{"compound": "HfTaNi₄Si₄", "space_group": "Cmmm, #65", "method": "MACE-MPA-0 (machine-learned potential)", "bulk modulus [GPa]": 170}
{"compound": "PdAl₂", "space_group": "Fm3̄m, #225", "method": "PET-OMAD-S (machine-learned potential)", "bulk modulus [GPa]": 122}
{"compound": "Mo2RuAl3", "space_group": "P63/mmc", "method": "DFT-PBEsol", "bulk modulus [GPa]": 194}
{"compound": "ordered Mg₀.₅Hg₀.₅SiAs₂", "space_group": "I4̄, #82", "method": "DFT-PBEsol", "bulk modulus [GPa]": 65}
{"compound": "YNbAl₄", "space_group": "F4̄3m, #216", "method": "DFT-HSE06", "bulk modulus [GPa]": 113}
{"compound": "ordered Mg₀.₄Zn₀.₄Cd₀.₂S", "space_group": "Cm, #8", "method": "DFT-PBEsol", "bulk modulus [GPa]": 65}
{"compound": "Mg₃RhCu₂", "space_group": "P4/mmm, #123", "method": "PET-OMAD-S (machine-learned potential)", "bulk modulus [GPa]": 83}
{"compound": "Be₂Zn₅S₄Se₃", "space_group": "R3m, #160", "method": "DFT-PBEsol", "bulk modulus [GPa]": 76}
{"compound": "Na6S2Se", "space_group": "I4/mmm", "method": "PBEsol+U", "bulk modulus [GPa]": 28}
{"compound": "Ni₆SnPb", "space_group": "Cmmm, #65", "method": "DFT-PBEsol", "bulk modulus [GPa]": 180}
{"compound": "Fe₂Co₂Ni₃Pt", "space_group": "Fmmm, #69", "method": "DFT-r2SCAN", "bulk modulus [GPa]": 209}
{"compound": "SrBe₂P₂", "space_group": "P3̄m1, #164", "method": "PET-OMat-S (machine-learned potential)", "bulk modulus [GPa]": 72}
{"compound": "Sr₅MgO₆", "space_group": "C2/m, #12", "method": "rigid-ion Morse (force field)", "bulk modulus [GPa]": 80}
{"compound": "CsRbIn2O2", "space_group": "Cm", "method": "DFT (LDA)", "bulk modulus [GPa]": 29}
{"compound": "SrC₆", "space_group": "R3̄m, #166", "method": "PET-OMat-S (machine-learned potential)", "bulk modulus [GPa]": 163}
{"compound": "MgZn2O3", "space_group": "P3m1", "method": "PET-OMAD-S (machine-learned potential)", "bulk modulus [GPa]": 134}
{"compound": "Pd₇Sb", "space_group": "Fm3̄m, #225", "method": "MACE-MPA-0 (machine-learned potential)", "bulk modulus [GPa]": 151}
{"compound": "La₇In", "space_group": "Fm3̄m, #225", "method": "DFT-r2SCAN", "bulk modulus [GPa]": 29}
{"compound": "AlGe2Sb", "space_group": "I-42d", "method": "DFT-PBEsol", "bulk modulus [GPa]": 57}
{"compound": "HfTi2Fe", "space_group": "Immm", "method": "MACE-MPA-0 (machine-learned potential)", "bulk modulus [GPa]": 139}
{"compound": "CsAuHgTe2", "space_group": "Cmme", "method": "MACE-MPA-0 (machine-learned potential)", "bulk modulus [GPa]": 15}
{"compound": "Ta2AlW6Ti3", "space_group": "Imm2", "method": "DFT-PBEsol", "bulk modulus [GPa]": 208}
{"compound": "SrIrAl₄Si₂", "space_group": "P4/mmm, #123", "method": "DFT-HSE06", "bulk modulus [GPa]": 100}
{"compound": "ordered Mg₀.₅Cd₀.₅Te₀.₂₅S₀.₇₅", "space_group": "Pm, #6", "method": "PET-MAD-S 1.6 (machine-learned potential)", "bulk modulus [GPa]": 30}
{"compound": "MgAs3P", "space_group": "Pc", "method": "BEEF-vdW", "bulk modulus [GPa]": 46}
{"compound": "Cu₅Ga", "space_group": "Cmmm, #65", "method": "DFT-PBEsol", "bulk modulus [GPa]": 157}
{"compound": "Tl₄O₄ClFI₂", "space_group": "Fmm2, #42", "method": "rVV10", "bulk modulus [GPa]": 30}
{"compound": "Cd₄BeSeTe₄", "space_group": "I4̄m2, #119", "method": "PET-OMAD-S (machine-learned potential)", "bulk modulus [GPa]": 45}
{"compound": "ZrW2SSe5", "space_group": "P3m1", "method": "rVV10", "bulk modulus [GPa]": 43}
{"compound": "GeBiTe₃", "space_group": "P3̄1m, #162", "method": "MACE-MPA-0+D3(BJ) (machine-learned potential)", "bulk modulus [GPa]": 33}
{"compound": "Li₂NbBiO₆", "space_group": "R3̄, #148", "method": "DFT-PBEsol", "bulk modulus [GPa]": 127}
{"compound": "cubic Sr₂Si", "method": "DFT-r2SCAN", "bulk modulus [GPa]": 31}